Computed values

* CuAl(SO4)2 in C2/m: DFT-r2SCAN nearest-neighbour S–O distance 1.46 Å, nearest-neighbour Al–O distance 1.86 Å, nearest-neighbour Cu–O distance 1.86 Å
* YScSi<sub>2</sub>O<sub>7</sub> in C2, no. 5: DFT-r2SCAN bulk/shear modulus ratio 2.28, speed of sound (longitudinal) 8.08 km/s, transverse sound velocity 4.26 km/s, Debye-averaged speed of sound 4.76 km/s, Debye characteristic temperature 616 K, amorphous limit of the lattice thermal conductivity 1.7 W/(m K)
* Li<sub>6</sub>NiF<sub>8</sub> in Fm-3m, no. 225: r²SCAN+U effective mass of electrons 11.00 m_0
* EuO in Fm-3m, no. 225: DFT-r2SCAN L* 57, a* coordinate in CIELAB color space 4, CIELAB b* 13, CIE 1976 a,b chroma 14